Calculated properties

PBEsol+DMFT predicts that HfZrCrN3 in No. 5 has a long-time d-shell moment in the paramagnet (maximum over sites) of 2.512 μ_B and a maximum instantaneous local moment of a d shell of 2.898 μ_B.

PBEsol+DMFT gives HfFeIrIn in No. 216 a long-time d-shell moment in the paramagnet (maximum over sites) of 0.453 μ_B, a maximum instantaneous local moment of a d shell of 1.776 μ_B and a m*/m_band of 1.695.

PBEsol+DMFT gives CoPt5 in No. 189 a long-time d-shell moment in the paramagnet (maximum over sites) of 1.670 μ_B, a maximum instantaneous local moment of a d shell of 1.950 μ_B and a m*/m_band of 2.061.

PBEsol+DMFT predicts that Sr2CrNbO6 in No. 12 (remark: not the ground state) has a long-time d-shell moment in the paramagnet (maximum over sites) of 2.879 μ_B and a maximum instantaneous local moment of a d shell of 3.039 μ_B.

PBEsol+DMFT gives Hf2NbRh6Zn3 in No. 71 (uniaxial strain ∥ [010]: -0.75%) a long-time d-shell moment in the paramagnet (maximum over sites) of 0.113 μ_B, a maximum instantaneous local moment of a d shell of 1.680 μ_B and a m*/m_band of 1.089.

PBEsol+DMFT predicts that MnFePtAl in No. 216 has a long-time d-shell moment in the paramagnet (maximum over sites) of 3.514 μ_B and a maximum instantaneous local moment of a d shell of 3.685 μ_B.

PBEsol+DMFT predicts that Rh2PtNiAl4 in No. 166 (under +1.5% shear between [1-100] and [0001]) has a long-time d-shell moment in the paramagnet (maximum over sites) of 0.124 μ_B, a maximum instantaneous local moment of a d shell of 1.100 μ_B and a m*/m_band of 1.160.

PBEsol+DMFT gives HfRhAs in No. 216 (keeping the TiRhAs lattice) a long-time d-shell moment in the paramagnet (maximum over sites) of 0.000 μ_B and a maximum instantaneous local moment of a d shell of 1.182 μ_B.

PBEsol+DMFT gives NiZn2Si in I4/mmm a long-time d-shell moment in the paramagnet (maximum over sites) of 0.066 μ_B, a maximum instantaneous local moment of a d shell of 0.931 μ_B and a m*/m_band of 1.129.

PBEsol+DMFT gives FeRh3Al2 in No. 123 a long-time d-shell moment in the paramagnet (maximum over sites) of 2.962 μ_B and a maximum instantaneous local moment of a d shell of 3.089 μ_B.

PBEsol+DMFT predicts that MgFe2O3 in No. 12 (external pressure of 1.5 GPa) (remark: not the ground state) has a long-time d-shell moment in the paramagnet (maximum over sites) of 3.848 μ_B and a maximum instantaneous local moment of a d shell of 3.867 μ_B.

PBEsol+DMFT predicts that ZrTiS6 in Pm has a long-time d-shell moment in the paramagnet (maximum over sites) of 0.000 μ_B and a maximum instantaneous local moment of a d shell of 1.477 μ_B.

PBEsol+DMFT gives CoW in Pm-3m (remark: not the ground state) a long-time d-shell moment in the paramagnet (maximum over sites) of 0.801 μ_B, a maximum instantaneous local moment of a d shell of 1.589 μ_B and a m*/m_band of 1.860.

PBEsol+DMFT gives Mn2FeCoNi8 in No. 69 (remark: not the ground state) a long-time d-shell moment in the paramagnet (maximum over sites) of 3.347 μ_B and a maximum instantaneous local moment of a d shell of 3.551 μ_B.

PBEsol+DMFT gives nickel cyanamide in No. 187 a long-time d-shell moment in the paramagnet (maximum over sites) of 1.703 μ_B and a maximum instantaneous local moment of a d shell of 1.791 μ_B.

PBEsol+DMFT predicts that PtRhAl2 in Fm-3m has a long-time d-shell moment in the paramagnet (maximum over sites) of 0.119 μ_B, a maximum instantaneous local moment of a d shell of 1.107 μ_B and a m*/m_band of 1.092.

PBEsol+DMFT gives PdPtTe2 in Pmmm a long-time d-shell moment in the paramagnet (maximum over sites) of 0.017 μ_B, a maximum instantaneous local moment of a d shell of 0.701 μ_B and a m*/m_band of 1.010.

PBEsol+DMFT gives Rb2PdH6 in No. 225 a long-time d-shell moment in the paramagnet (maximum over sites) of 0.000 μ_B and a maximum instantaneous local moment of a d shell of 0.836 μ_B.

PBEsol+DMFT predicts that BaNi2Ga2 in No. 12 has a long-time d-shell moment in the paramagnet (maximum over sites) of 0.065 μ_B, a maximum instantaneous local moment of a d shell of 0.964 μ_B and a m*/m_band of 1.193.

PBEsol+DMFT gives HfNbCu in No. 129 a long-time d-shell moment in the paramagnet (maximum over sites) of 0.120 μ_B, a maximum instantaneous local moment of a d shell of 1.734 μ_B and a m*/m_band of 1.054.

PBEsol+DMFT predicts that BaMnNiSb2 in F222 has a long-time d-shell moment in the paramagnet (maximum over sites) of 3.319 μ_B and a maximum instantaneous local moment of a d shell of 3.492 μ_B.

PBEsol+DMFT gives Hf2VW in No. 225 (keeping the Nb2VW lattice) a long-time d-shell moment in the paramagnet (maximum over sites) of 1.908 μ_B and a maximum instantaneous local moment of a d shell of 2.527 μ_B.

PBEsol+DMFT predicts that Y2Ni2Al in No. 71 has a long-time d-shell moment in the paramagnet (maximum over sites) of 0.051 μ_B, a maximum instantaneous local moment of a d shell of 1.002 μ_B and a m*/m_band of 1.139.

PBEsol+DMFT predicts that NiAs-type palladium monotelluride (uniaxial strain ∥ [1-100]: -1.2%) has a long-time d-shell moment in the paramagnet (maximum over sites) of 0.024 μ_B, a maximum instantaneous local moment of a d shell of 0.747 μ_B and a m*/m_band of 1.031.

PBEsol+DMFT gives Nb3HfCN3 in I4mm a long-time d-shell moment in the paramagnet (maximum over sites) of 0.114 μ_B, a maximum instantaneous local moment of a d shell of 1.621 μ_B and a m*/m_band of 1.107.

PBEsol+DMFT gives TiPd2 in I4/mmm a long-time d-shell moment in the paramagnet (maximum over sites) of 0.148 μ_B, a maximum instantaneous local moment of a d shell of 1.590 μ_B and a m*/m_band of 1.146.

PBEsol+DMFT predicts that HfVBr6 in No. 162 has a long-time d-shell moment in the paramagnet (maximum over sites) of 2.931 μ_B and a maximum instantaneous local moment of a d shell of 3.057 μ_B.

PBEsol+DMFT gives BaRh3Sn2 in No. 191 a long-time d-shell moment in the paramagnet (maximum over sites) of 0.040 μ_B, a maximum instantaneous local moment of a d shell of 1.099 μ_B and a m*/m_band of 1.103.

PBEsol+DMFT gives vanadium(II) sulfide in No. 8 (keeping the NbS lattice) a long-time d-shell moment in the paramagnet (maximum over sites) of 1.535 μ_B, a maximum instantaneous local moment of a d shell of 2.388 μ_B and a m*/m_band of 2.911.

PBEsol+DMFT gives Ti2Te in No. 194 (keeping the Pt2Te lattice) a long-time d-shell moment in the paramagnet (maximum over sites) of 0.416 μ_B, a maximum instantaneous local moment of a d shell of 1.741 μ_B and a m*/m_band of 1.380.

PBEsol+DMFT predicts that Ti2AgH2 in No. 139 has a long-time d-shell moment in the paramagnet (maximum over sites) of 0.233 μ_B, a maximum instantaneous local moment of a d shell of 1.660 μ_B and a m*/m_band of 1.245.

PBEsol+DMFT gives ScNbCo4 in No. 216 (-1% biaxial strain parallel to (110)) a long-time d-shell moment in the paramagnet (maximum over sites) of 0.227 μ_B, a maximum instantaneous local moment of a d shell of 1.769 μ_B and a m*/m_band of 1.421.